Within HSE06 on r2SCAN geometries, Cd substituting for Ga at an intrinsic stacking fault (ISF) on (111) in cubic GaN in No. 216 (q = -1) (remark: not checked against measurements) is found to have a segregation energy (on the site nearest the fault plane, negative if bound, from the side of the polar fault on which the guest's energy is lower) of 0.108 eV and a segregation energy (on the lowest site near the fault, negative if bound, from the side of the polar fault on which the guest's energy is lower) of -0.017 eV.

Within optB86b-vdW on r2SCAN geometries, the point defect Na_W in tetragonal WSi₂ in No. 139 (remark: not checked against measurements; may not be converged with the cell's size) is found to have a solution energy (against bulk Na and bulk W) of 3.91 eV.

Within r²SCAN, Mn on C's site in C in Fd-3m (in its lowest form at each charge) is found to have a lowest principal value of the elastic dipole (positive if it expands the crystal) (charge 0) of 23.3 eV, a middle principal value of the elastic dipole (positive if it expands the crystal) (charge 0) of 23.3 eV and a highest principal value of the elastic dipole (positive if it expands the crystal) (charge 0) of 28.6 eV.

Within r²SCAN, O diffusion along the coherent interface of Rh(111) with Ru(0001) (surface cell ratio 1:1, misorientation 0°, Ru strain ε1 = -0.6%, ε2 = -0.6%) (remark: this method missed its lab check; an idealized interface) is found to have an energy of the substitutional O above the most stable state of O there of 0.03 eV and an energy of the interstitial O above the most stable state of O there of 0.00 eV.